Calculated properties

Crystal  Space group  Method  Result
CaPtAg  Imma, orthorhombic  r2SCAN meta-GGA  electron occupation of the 5d subshell per platinum atom 9.3; occupied Pt 5d band center relative to the Fermi level -2.92 eV; electron occupation of the 4d subshell per silver atom 9.8; occupied Ag 4d band center relative to the Fermi level -5.23 eV
LaCo$_3$SiB  P6/mmm, hexagonal  r2SCAN meta-GGA  electron occupation of the 5d subshell per lanthanum atom 2.5; occupied La 5d band center relative to the Fermi level -3.17 eV; electron occupation of the 4f subshell per lanthanum atom 0.3; occupied La 4f band center relative to the Fermi level -1.89 eV; electron occupation of the 3d subshell per cobalt atom 7.9; occupied Co 3d band center relative to the Fermi level -1.88 eV
Nb$_3$Te$_2$Se$_4$  P3m1, trigonal  r2SCAN+rVV10  electron occupation of the 4d subshell per niobium atom 4.1; occupied Nb 4d band center relative to the Fermi level -2.68 eV; electron occupation of the 5s subshell per tellurium atom 1.8; occupied Te 5s band center relative to the Fermi level -11.00 eV; electron occupation of the 5p subshell per tellurium atom 4.1; occupied Te 5p band center relative to the Fermi level -2.67 eV
RbKS  Pnma, orthorhombic  r2SCAN+rVV10  electron occupation of the 4p subshell per rubidium atom 6.0; DOS-weighted average of E − E$_{VBM}$ over occupied Rb 4p states -10.80 eV; electron occupation of the 3p subshell per potassium atom 6.0; DOS-weighted average of E − E$_{VBM}$ over occupied K 3p states -13.16 eV; electron occupation of the 3p subshell per sulfur atom 5.4; DOS-weighted average of E − E$_{VBM}$ over occupied S 3p states -0.36 eV
La$_2$Cu$_4$Ga$_3$Ge  P-4m2, tetragonal  r2SCAN meta-GGA  electron occupation of the 4s subshell per gallium atom 1.3; occupied Ga 4s band center relative to the Fermi level -6.32 eV; electron occupation of the 4p subshell per gallium atom 2.4; occupied Ga 4p band center relative to the Fermi level -2.41 eV; electron occupation of the 4s subshell per germanium atom 1.4; occupied Ge 4s band center relative to the Fermi level -8.61 eV
RuLa4Cl5  C2/m, No. 12  r2SCAN+rVV10  electron occupation of the 5d subshell per lanthanum atom 1.8; occupied La 5d band center relative to the Fermi level -2.83 eV; electron occupation of the 4f subshell per lanthanum atom 0.2; occupied La 4f band center relative to the Fermi level -2.79 eV; electron occupation of the 4d subshell per ruthenium atom 7.2; occupied Ru 4d band center relative to the Fermi level -2.37 eV
Sb$_3$AsSe$_6$  P2$_1$/m, monoclinic  r2SCAN+rVV10  electron occupation of the 4p subshell per selenium atom 4.4; DOS-weighted average of E − E$_{VBM}$ over occupied Se 4p states -3.06 eV
V$_4$CP$_2$N  P-3m1, trigonal  r2SCAN meta-GGA  electron occupation of the 2p subshell per nitrogen atom 4.1; occupied N 2p band center relative to the Fermi level -6.53 eV
Sr$_2$Au$_3$Sn  Pmm2, orthorhombic  r2SCAN meta-GGA  electron occupation of the 5d subshell per gold atom 9.8; occupied Au 5d band center relative to the Fermi level -4.48 eV; electron occupation of the 5s subshell per tin atom 1.7; occupied Sn 5s band center relative to the Fermi level -7.35 eV; electron occupation of the 5p subshell per tin atom 3.4; occupied Sn 5p band center relative to the Fermi level -2.32 eV
Cs$_2$CaMgBi$_2$  P-4m2, tetragonal  r2SCAN+rVV10  electron occupation of the 5p subshell per cesium atom 6.0; DOS-weighted average of E − E$_{VBM}$ over occupied Cs 5p states -9.32 eV; electron occupation of the 6s subshell per bismuth atom 1.8; DOS-weighted average of E − E$_{VBM}$ over occupied Bi 6s states -9.50 eV; electron occupation of the 6p subshell per bismuth atom 4.8; DOS-weighted average of E − E$_{VBM}$ over occupied Bi 6p states -0.83 eV
MoSb$_2$O$_6$  P-1, triclinic  r2SCAN meta-GGA  electron occupation of the 2p subshell per oxygen atom 4.9; DOS-weighted average of E − E$_{VBM}$ over occupied O 2p states -3.25 eV
CsTl$_2$Bi$_2$Cl$_9$  P-3m1, trigonal  r2SCAN+rVV10  electron occupation of the 5p subshell per cesium atom 6.0; DOS-weighted average of E − E$_{VBM}$ over occupied Cs 5p states -7.05 eV; electron occupation of the 6s subshell per thallium atom 2.0; DOS-weighted average of E − E$_{VBM}$ over occupied Tl 6s states -3.82 eV; electron occupation of the 6p subshell per thallium atom 0.6; electron occupation of the 6s subshell per bismuth atom 2.0